Calculated properties

ωB97M-V//PBE0-D3(BJ) predicts that the gas-phase reaction ZnH(NEt2) → Zn + HNEt2 (remark: not checked against measurements) has a reaction enthalpy at 298 K of 1.7 kJ/mol, a Gibbs energy of reaction at 298 K and 1 bar of -33 kJ/mol, a Gibbs energy of reaction at 500 K and 1 bar of -57 kJ/mol and a Gibbs energy of reaction at 700 K and 1 bar of -81 kJ/mol.